| Compound | Symmetry | Theory | Energy of formation [eV per atom] |
|---|---|---|---|
| HfAlC2 | No. 123 | PET-OMat-S (machine-learned potential) | -0.1 |